Simulation summary

[r2SCAN on HSE06 geometries] 4H-silicon carbide, B_Si-Cl_C complex, 4H polytype, charge -1, spin 1/2, on the hexagonal site of C and the quasi-cubic site of Si, about C1 symmetry: net spin on all the B atoms = 0.00 electrons, net spin on all the C atoms = 0.30 electrons, net spin on all the Cl atoms = 0.02 electrons, net spin on all the Si atoms = 0.68 electrons
[DD-PBE0 on HSE06 geometries] h-boron nitride (P63/mmc), O_N-O_N complex, at the measured lattice, charge +1, spin 1/2, about Cs symmetry: net spin on all the B atoms = 0.79 electrons, net spin on all the N atoms = 0.11 electrons, net spin on all the O atoms = 0.11 electrons
[HSE] C (Fd-3m), B on C's site next to Mg on C's site, charge 0, spin 1/2, about Cs symmetry: net spin on all the B atoms = 0.00 electrons, net spin on all the C atoms = 0.94 electrons, net spin on all the Mg atoms = 0.06 electrons